DFT results

* ScNi4H4 (space group I4/m): PBEsol, Reuss's bound at 300 K Reuss bulk modulus at 300 K by PBEsol 156 GPa
* BaTaNbO6 (space group Pmc21, #26): PBEsol, Reuss's bound at 300 K Reuss bulk modulus at 300 K by PBEsol 112.4 GPa
* Pd2Ga (space group Pnma, #62): PBEsol, Reuss's bound at 300 K Reuss bulk modulus at 300 K by PBEsol 167.1 GPa
* ZrTiN2 (space group R-3m): PBEsol, Reuss's bound at 300 K Reuss bulk modulus at 300 K by PBEsol 265 GPa